{"formula": "chlorinated rutile TiO2(110), with 2.6 terminal Cl and 2.6 bridging Cl per nm²", "case": "O atom (bonded to Ru; one of 2 alike) of intact adsorbed RuO4, coverage 0.87 per nm²", "xc": "r2SCAN on r2SCAN+rVV10 geometries", "Bader charge of O (ground state) [e]": -0.49}
{"formula": "monoclinic ZrO2", "sg": "P21/c", "case": "calcium atom occupying a zirconium lattice site paired with a titanium atom occupying a zirconium lattice site, charge -2", "xc": "r2SCAN", "Bader charge of O (one atom 0.8 Å from the defect's centre) [e]": -1.18, "Bader charge of O (one atom 2.3 Å from the defect's centre) [e]": -1.27, "Bader charge of O (one atom 2.4 Å from the defect's centre) [e]": -1.25, "Bader charge of O (one atom 2.5 Å from the defect's centre) [e]": -1.35, "Bader charge of O (mean over 2 atoms 3.0 Å from the defect's centre) [e]": -1.31, "Bader charge of Zr (one atom 3.1 Å from the defect's centre) [e]": 2.65}
{"formula": "hexagonal La2O3", "case": "germanium atom occupying a lanthanum lattice site paired with an oxygen-site vacancy, charge +3, on the O site with 6 La at 2.73 Å and the O site with 4 La at 2.37 to 2.45 Å, atom: O with 1 Ge at 1.78 Å and 3 La at 2.52 to 2.90 Å, 1.8 Å from the defect", "xc": "r2SCAN", "Bader charge of O (ground state) [e]": -1.35, "change in the Bader charge of O (from the perfect crystal) [e]": 0.02}
{"formula": "alpha-Al2O3", "sg": "R-3c", "case": "C on O's site next to Si on Al's site, charge -3", "xc": "r2SCAN", "Bader charge of O (mean over 2 atoms 3.0 Å from the defect's centre) [e]": -1.67, "Bader charge of Al (one atom 3.0 Å from the defect's centre) [e]": 2.43, "Bader charge of Al (one atom 3.2 Å from the defect's centre) [e]": 2.51, "Bader charge of O (one atom 3.6 Å from the defect's centre) [e]": -1.68}
{"formula": "bare β-Ga2O3(010)", "case": "surface O atom (bonded to 3 Ga; 0.1 Å above the adsorbate-free surface's top heavy atom) beside reacted TaCl5 (split into Cl4Ta (on Ga and O) and Cl (on Ga)), coverage 0.73 per nm²", "xc": "r2SCAN on r2SCAN+rVV10 geometries", "remark": "the surface is metastable, as it has a lower form; other products may be lower", "Bader charge of O (ground state) [e]": -1.25, "Bader charge of O (with the core hole, counting its charge) [e]": -0.77}
{"formula": "pristine NiSi(010) in the Pnma setting with b as the smallest lattice parameter", "case": "O atom (bonded to C; O-C 1.14 Å; one of 3 alike) of intact adsorbed dicobalt hexacarbonyl tert-butylacetylene, coverage 0.44 per nm²", "xc": "r2SCAN on r2SCAN+rVV10 geometries", "remark": "the thin slab distorts; the surface is metastable, as it has a lower form; partly dissociated, with a bond stretched by over 18%; a bond of the surface opens", "Bader charge of O (ground state) [e]": -1.14, "range of the initial-state O 1s shifts over the like atoms (highest less lowest) [eV]": 0.11}
{"formula": "bare Cu2O(111)", "case": "surface O atom (bonded to Cu, and to C and Al of the adsorbate; 1.1 Å above the adsorbate-free surface's top heavy atom) beside reacted AlMe2Cl (split into CH3AlCl (on Cu and O) and CH3O (with O from the slab, with no bond to the surface)), coverage 0.81 per nm²", "xc": "r2SCAN on r2SCAN+rVV10 geometries", "remark": "another termination may be more stable; the surface is metastable, as it has a lower form; other products may be lower", "Bader charge of O (ground state) [e]": -1.32, "Bader charge of O (with the core hole, counting its charge) [e]": -0.79}
{"formula": "Pd(111) (clean surface)", "case": "O atom (bonded to C, and to Pd of the surface; accepting an H bond from O) of intact adsorbed hexafluoroacetylacetone (enol), coverage 0.95 per nm²", "xc": "r2SCAN on r2SCAN+rVV10 geometries", "Bader charge of O (ground state) [e]": -1.09, "Bader charge of O (with the core hole, counting its charge) [e]": -0.72, "adsorbate's gain of Bader electrons with the core hole (which overstates the charge transfer)": 0.74}
{"formula": "AlN(10-10), with one OH on each top Al and one H on each top N", "case": "surface O atom (bonded to Al, and to Si of the adsorbate; level with the adsorbate-free surface's top heavy atom) beside the adsorbed product of the step O-H* + SiH3(NiPr2) → O-SiH3* + HNiPr2, coverage 1.08 per nm²", "xc": "r2SCAN on r2SCAN+rVV10 geometries", "remark": "the surface is metastable, as it has a lower form; the product may have lower forms", "Bader charge of O (ground state) [e]": -1.65, "Bader charge of O (with the core hole, counting its charge) [e]": -0.92}
{"formula": "cubic Y2O3", "sg": "Ia-3", "case": "aluminum atom occupying an yttrium lattice site paired with a silicon atom occupying an yttrium lattice site, charge +1, on the Y site with 6 O at 2.28 Å and the Y site with 6 O at 2.25 to 2.33 Å", "xc": "r2SCAN", "Bader charge of O (one atom 3.8 Å from the defect's centre) [e]": -1.54, "Bader charge of Y (mean over 2 atoms 4.6 Å from the defect's centre) [e]": 2.20, "Bader charge of Y (one atom 5.2 Å from the defect's centre) [e]": 2.19, "Bader charge of Y (one atom 5.3 Å from the defect's centre) [e]": 2.20}
{"formula": "clean p(2×2)-reconstructed Si0.5Ge0.5(100) surface with asymmetric dimers", "case": "O atom (bonded to H and C, and to Si of the surface) of intact adsorbed EtOH, coverage 0.82 per nm²", "xc": "r2SCAN on r2SCAN+rVV10 geometries", "remark": "one random arrangement of the alloy", "Bader charge of O (ground state) [e]": -1.34, "Bader charge of O (with the core hole, counting its charge) [e]": -0.87, "adsorbate's gain of Bader electrons with the core hole (which overstates the charge transfer)": 0.27}
{"formula": "monoclinic HfO2", "case": "titanium atom occupying a hafnium lattice site paired with interstitial fluorine, charge -1, atom: O with 3 Hf at 2.10 to 2.19 Å and 1 Ti at 2.49 Å, 2.5 Å from the defect", "xc": "r2SCAN", "Bader charge of O (ground state) [e]": -1.32, "change in the Bader charge of O (from the perfect crystal) [e]": 0.03}
{"formula": "(SH + H)/Ge(100)-(2×1) (one pair per dimer, all SH on one side of the row)", "case": "O atom (in ClMoO2; bonded to Mo; one of 2 alike) of the adsorbed product of the step S-H* + MoO2Cl2 → S-MoO2Cl* + HCl, coverage 0.78 per nm²", "xc": "r2SCAN on r2SCAN+rVV10 geometries", "remark": "the product may have lower forms; less sure, as electrons probably drifted into a level that the hole pulls down", "Bader charge of O (with the core hole, counting its charge) [e]": -0.61, "adsorbate's gain of Bader electrons with the core hole (which overstates the charge transfer)": 0.52}
{"formula": "amorphous InGaZnO4 bearing 6.9 OH groups per square nanometer", "case": "surface O atom (bonded to H, and to Hf of the adsorbate; accepting an H bond from O, donating an H bond to O; 1.5 Å below the adsorbate-free surface's top heavy atom) beside the adsorbed product of the step O-H* + O-Hf(NMe2)3* → (O)2Hf(NMe2)2* + HNMe2 (earlier: Hf(NMe2)4 binds at O-H and loses NMe2 as HNMe2), coverage 0.86 per nm²", "xc": "r2SCAN on r2SCAN+rVV10 geometries", "remark": "one small patch, and a learned potential made the glass; the surface is metastable, as it has a lower form; the product may have lower forms", "Bader charge of O (ground state) [e]": -1.40, "Bader charge of O (with the core hole, counting its charge) [e]": -0.91}
{"formula": "orthorhombic Hf0.5Zr0.5O2 between TiN(111) electrodes", "case": "O atom (bonded to 2 Hf at 2.06 to 2.11 Å and 1 Zr at 2.07 Å; 2.4 Å from the defect's centre; 3.6 Å into the orthorhombic Hf0.5Zr0.5O2 from the electrode's outer plane that the polarization points away from) at F on O's site (1.4 Å outside the electrode's outer plane that the polarization points away from) in a stack", "xc": "r2SCAN", "remark": "one small model of the interface; atoms move off their sites; the stack's own moments are left out", "Bader charge of O (ground state) [e]": -1.32, "gain of electrons on the atom with a core hole (in the bands within about 1 eV of the Fermi level)": 0.00}
{"formula": "Pt(111) (clean surface)", "case": "O atom (bonded to O, and to 2 Pt of the surface) of intact adsorbed O2, coverage 0.94 per nm²", "xc": "r2SCAN on r2SCAN+rVV10 geometries", "Bader charge of O (ground state) [e]": -0.36, "Bader charge of O (with the core hole, counting its charge) [e]": -0.32, "adsorbate's gain of Bader electrons with the core hole (which overstates the charge transfer)": 0.89}
{"formula": "(101) face of alpha-cristobalite SiO2 carrying 4.9 hydroxyls per square nanometre as single silanols", "case": "O atom (in C3H9O5Si; bonded to C and Si; accepting an H bond from O; one of 2 alike) of the adsorbed product of the step O-SiMe(OMe)2* + O3 → O-Si(OMe)2(OOOMe)* (earlier: SiMe(OMe)3 binds at O-H and loses OMe as MeOH), coverage 0.61 per nm²", "xc": "r2SCAN on r2SCAN+rVV10 geometries", "remark": "the product may have lower forms", "Bader charge of O (ground state) [e]": -1.40, "Bader charge of O (with the core hole, counting its charge) [e]": -0.80, "adsorbate's gain of Bader electrons with the core hole (which overstates the charge transfer)": 0.11, "range of the initial-state O 1s shifts over the like atoms (highest less lowest) [eV]": 0.10}